Calculated properties

tetragonal Ta₂Ni₂Ir intermetallic [P4/mbm, no. 127] by DFT (r2SCAN) → Ta 5d orbital occupancy per atom 4.1, occupied Ta 5d band centre relative to E_F -3.32 eV, Ni 3d orbital occupancy per atom 8.7, occupied Ni 3d band centre relative to E_F -2.96 eV, Ir 5d orbital occupancy per atom 7.9, occupied Ir 5d band centre relative to E_F -3.40 eV
orthorhombic Y₂Fe₂Rh₂IrB₄ [Fmmm, no. 69] by DFT (r2SCAN) → Y 4d orbital occupancy per atom 1.9, occupied Y 4d band centre relative to E_F -3.07 eV, Fe 3d orbital occupancy per atom 6.7, occupied Fe 3d band centre relative to E_F -2.85 eV, Rh 4d orbital occupancy per atom 8.2, occupied Rh 4d band centre relative to E_F -4.04 eV
rhombohedral LaNb₂Ni₉ intermetallic [R3̄m, no. 166] by DFT (r2SCAN) → Ni 3d orbital occupancy per atom 8.8, occupied Ni 3d band centre relative to E_F -2.10 eV
monoclinic NaUGeO₅ [C2/c, no. 15] by r2SCAN+U → U 6d orbital occupancy per atom 1.6, mean energy of the filled uranium 6d states measured from the valence band edge -3.95 eV, U 5f orbital occupancy per atom 2.5, mean energy of the filled uranium 5f states measured from the valence band edge -1.53 eV, Ge 4s orbital occupancy per atom 0.6, mean energy of the filled germanium 4s states measured from the valence band edge -7.94 eV